Calculated properties

optB88-vdW//rev-vdW-DF2 run on reaction Ti(cyclo[CCHCHCHCHCH])(C6H6)* → Ti(C6H6)* + cyclo[CCHCHCHCHCH]* on Si-terminated C49-TiSi2(021) (axes a < c < b) (remark: this method puts whole depositions too far uphill) finished: Δ_rE for separately adsorbed species = -1.05 eV
r2SCAN run on tantalum metal in Im-3m, freestanding [100]-oriented nanowire, 0.65 nm in diameter,, 6 atoms/cell finished: fraction of bulk bonds broken in the ideal cut (bond cutoff 3.44 Å) = 43 %, share of atoms with fewer nearest neighbours than in the bulk (ideal cut) = 100 %
r2SCAN+rVV10 run on H-passivated AlN(0001), reaction GaCl(g) → GaCl* (adsorption of a growth species), three-quarters of the surface atoms H-terminated, A = 1.00 nm² per cell (remark: not checked against measurements; includes a rearrangement of the surface; other bonds change too) finished: E_ad (< 0 for a bound adsorbate) = -2.62 eV
r2SCAN run on non-crystalline In–Ga–Zn oxide with [In]:[Ga]:[Zn] = 3:1:1, In atom (bonded to 6 O; 2.83 Å from the defect) at interstitial H (charge +1; as a hydroxyl; nearest metals In at 2.6 Å, In at 2.7 Å, In at 2.8 Å, Ga at 2.8 Å and In at 3.0 Å) (remark: not checked against measurements; a learned potential made the glass; without the cell's charged background, about 0.2 eV higher per unit of positive charge; with the core hole its sign may differ) finished: initial-state In 1s core-level binding energy shift relative to the In average in the defect-free film = 0.38 eV, initial-state In 1s core-level binding energy shift relative to the same atom in the defect-free structure = 0.35 eV
transition-state theory on optB88-vdW//r2SCAN+rVV10 run on bare (110) face of molybdenum, reaction Mo(PhEt)2 → C16H19Mo* + H* (by C-H scission; Mo(PhEt)2 = bis(ethylbenzene)molybdenum) at a full inhibitor layer of butanethiol (bound by BuSH → C4H9S* + ½ H2; 5.9 per nm²), at a gas pressure of 10 Pa, in a 1.54 nm² simulation cell (remark: not checked against measurements; a structure isn't fully relaxed; from a constrained structure, not a true saddle; the inhibitors move aside, over an unknown barrier; with estimated vibrations) finished: log10 of the reaction probability at 250 °C = -43.3
r2SCAN + SOC run on SrPtGe3 in I4mm, r2SCAN-relaxed structure finished: specific Sharvin conductance, (001) plane = 0.349 ×10¹⁵ S/m², specific Sharvin conductance, (100) plane = 0.418 ×10¹⁵ S/m², specific Sharvin conductance, (110) plane = 0.402 ×10¹⁵ S/m², specific Sharvin conductance, (101) plane = 0.413 ×10¹⁵ S/m², specific Sharvin conductance, (111) plane = 0.402 ×10¹⁵ S/m²
LAK on r2SCAN geometries run on amorphous InGaZnO4 (cooled at 3 K/ps), Zn atom (bonded to 5 O at 1.91 to 2.41 Å), defect-free, quenched sample 8 (remark: such values missed their lab check; a learned potential made the glass) finished: zinc-67 quadrupolar coupling C_Q = 26.3 MHz
r2SCAN+rVV10 run on Si(001)-(2×1)-H surface with SB steps (rebonded), reaction SnH4(g) + H* → SnH3* + H2(g) (exchange with a surface group; the two bonds swap partners) at a surface Si atom that is rebonded to a step, slab model with a 4.73 nm² lateral cell finished: transition-state interatomic distance of the Sn–Si bond made in the reaction = 3.61 Å, R(H-H) in the transition-state geometry, new bond = 0.80 Å, transition-state interatomic distance of the Sn–H bond broken in the reaction = 2.38 Å, transition-state interatomic distance of the Si–H bond broken in the reaction = 2.37 Å, minimum possible magnitude of the imaginary frequency at the saddle point = 291 cm-1
harmonic transition-state theory on rev-vdW-DF2 run on surface reaction NH3* → NH2* + H* on the Si-terminated MnP-type RhSi(011) surface (axes b < a < c) (remark: this method missed its lab check on barriers) finished: decadic logarithm of the forward rate coefficient in s⁻¹ at 200 °C = 5.6, decadic logarithm of the forward rate coefficient in s⁻¹ at 300 °C = 6.8, decadic logarithm of the forward rate coefficient in s⁻¹ at 400 °C = 7.6, log10 of the reverse rate constant in s⁻¹ at 300 °C, per site at unit coverages = 5.5, reactive sticking coefficient at 300 °C (log10) = -0.1
HSE06 on r2SCAN geometries run on heavily tellurium-doped 3C-SiC (F-43m, doping concentration 1.8×10²¹ cm⁻³, 3.7% Si-site substitution), regular array of uncharged dopant atoms, r2SCAN-optimized cell of the undoped host, site point group -43m, spin-orbit effects omitted (remark: not checked against measurements; another form is close in energy, and other methods may prefer it; the Fermi level is uncertain) finished: Fermi level relative to the conduction band minimum = 1.084 eV
rev-vdW-DF2 on r2SCAN+rVV10 geometries run on K adatom on free-standing 1L 1H-MoS2 with one V_Mo point defect (remark: the same calculation in r2SCAN+rVV10 missed its lab check) finished: −ΔE_ads at the most stable site, relative to the free atom = 3.20 eV, saddle-point energy for permeation relative to the free atom = -0.58 eV, ΔE at the most stable site, relative to an adatom on the defect-free sheet = -1.58 eV, transition-state energy for passing through the sheet, relative to an adatom on the pristine sheet = 1.04 eV
LDA run on polar orthorhombic (Pca21) ZrO2 with Si on 3.12% of the cation sites, stress-free, one quasi-random Zr31SiO64 cell, single domain, axis 1 the long one and 3 along the polarization as counted from fluorite (remark: not checked against measurements) finished: e33 = -1.86 C/m2, e31 = -1.49 C/m2, e32 = -1.84 C/m2, e15 = -0.26 C/m2, e24 = 0.99 C/m2
optB88-vdW//r2SCAN+rVV10 run on bare (110) face of tungsten, WOCl4 adsorbed on a full inhibitor layer of butanethiol (bound by BuSH → C4H9* + S* + ½ H2; 2.7 per nm²), less one molecule per cell,, 1.48 nm² of surface per supercell (remark: not checked against measurements) finished: molecular ΔE_ads (negative for binding) = -3.57 eV
HSE06 run on 3R-molybdenum(IV) sulfide, substitutional germanium impurity at the sulfur site (GeS), site 3a, first coordination shell 3 × Mo, average site–Mo distance 2.40 Å finished: maximum stable charge state, q_max = 0.00 e, lower limit of the stable charge states = -2 e
ωB97M-V//PBE0-D3(BJ) run on gas-phase reaction [Ga(OH)3]2 → 2 Ga(OH)3 (remark: not checked against measurements) finished: ΔH_298K of dissociation = 178.9 kJ mol⁻¹, Gibbs free energy of reaction at 298 K and 1 bar = 132 kJ mol⁻¹, Gibbs free energy of reaction at 500 K and 1 bar = 98 kJ mol⁻¹, Gibbs free energy of reaction at 700 K and 1 bar = 65 kJ mol⁻¹
r2SCAN run on amorphous In-Ga-Zn oxide (In:Ga:Zn = 1:1:2), O atom (bonded to 4 Zn; 3.18 Å from the defect) at an O vacancy (charge 0; the missing O was bonded to 2 Ga and 1 Zn; nearest metals Ga at 1.6 Å, Ga at 1.6 Å, Zn at 2.4 Å, Zn at 3.2 Å and Zn at 3.6 Å) (remark: such values missed their lab check; a learned potential made the glass) finished: ¹⁷O C_Q = -2.64 MHz, asymmetry parameter η of the electric field gradient tensor = 0.63
ωB97M-V/SMD//B3LYP-D4 run on aqueous-phase HF attack that cleaves the Ti–O bond of the Ti-silicate model cluster Ti(OH)3-OSi(OH)3, extra explicit waters: 3, etchant: 1 M, path: new group binds to the metal first (remark: this method missed its lab check; includes the metal's uptake of water; the metal may hold too few waters; forms with a further bridge, which can be much lower, were left out) finished: electronic energy of the reactant complex relative to the isolated reactants = -58.0 kJ mol⁻¹, E_el(TS1) − E_el(separated reactants) for Ti–F bond formation with H transfer = -44.9 kJ mol⁻¹, ΔE_elec(separated reactants → IM1, bond unbroken, new metal-bound group other than H2O) = -110.2 kJ mol⁻¹, E_el(TS2, H transfer) − E_el(separated reactants) = -65.9 kJ mol⁻¹, ΔE_el of INT2 vs. separated reactants (scissile bond intact, new non-aqua ligand on the metal) = -75.5 kJ mol⁻¹, electronic energy change from the separated reactants to transition state 3 (Ti-O bond dissociation) = -67.0 kJ mol⁻¹
HSE06 run on a regular Si-O bond near the interface of amorphous HfO2 on amorphous SiO2, 1.3 Å into the amorphous SiO2 from interface 1, total charge 0, reaction: Si-O + HF → Si-F + H-O (remark: one path at one site in one model; an end point may not be fully relaxed; more than one step, with one saddle converged; not checked against measurements) finished: energy of the transition state relative to the final state = 0.12 eV
transition-state theory on optB88-vdW//r2SCAN+rVV10 run on TiN(100) (clean surface), tetrakis(dimethylamido)hafnium adsorbed on a full inhibitor layer of acetylacetone (enol) (bound by Hacac → C5H7O2* + ½ H2; 3.4 per nm²), at a gas pressure of 10 Pa, in a 1.78 nm² simulation cell (remark: not checked against measurements; its electronic state is in doubt; with estimated vibrations) finished: base-10 logarithm of the equilibrium fractional coverage of the intact adsorbate at 250 °C, without reactions = -7.4
r2SCAN run on body-centred cubic W(110) / melt-quenched W2B / body-centred cubic W(110) structure with a W2B thickness near 10 Å, small samples, N = 3, lowest-energy one taken, film stack named from the bottom layer upward, close-packed directions parallel (remark: this method missed its lab check; a learned potential made the glass; the film has reacted with the leads; it has moments that may be an artifact) finished: W_sep,rigid at the weakest cut = 6.28 J/m2, W_sep (relaxed) at the weakest rigid cut = 5.45 J/m2, unrelaxed work of separation of the lower W/W2B interface = 6.29 J/m2, rigid work of separation between the W2B and the upper W = 6.86 J/m2
r2SCAN + Boltzmann transport with a constant mean free path run on YCuAl in P-62m, r2SCAN structure (remark: this method missed its lab check) finished: 295 K Hall concentration (unsigned, from the mean Hall coefficient) = 5.38 ×10²² cm⁻³, carrier Hall mobility normalised to a mean free path of 1 nm at 295 K = 0.797 cm²/(V s)
HSE06 run on C_i near the SiO2/4H-SiC interface, polar (0001) and (000-1) faces, 0.9 Å into the amorphous SiO2 from interface 1, the Si face, (0001), of 4H-SiC against SiO2, bonded to 1 C + 1 O + 1 Si at charge +2, bonded to 1 C + 2 Si at charge -2 (remark: one site in one model; the defect moves or rebonds away from this site; this method missed its lab check) finished: Fermi contact coupling of 29Si at the atom carrying the most spin, charge state -1 = -594.4 MHz
ωB97X-D3(BJ) run on transition state of the gas-phase reaction CoCp(CO) + Si(OH)(OSiH3)3 → CoH(OSi(OSiH3)3)Cp(CO), singlet path; second reactant: a molecular model of a lone silanol; surface modeled: silica finished: imaginary-mode wavenumber (magnitude) = 1247 cm-1, total Hirshfeld charge of the reactant 1 fragment = 0.22 e
r2SCAN+rVV10 run on initially bare amorphous Al2O3, after adsorbing 2.7 HF per nm², 1.11 nm² cell (remark: a rebuilt layer, which a real surface needn't reach; one patch of a glass that a learned potential made) finished: broken backbonds per supercell = 2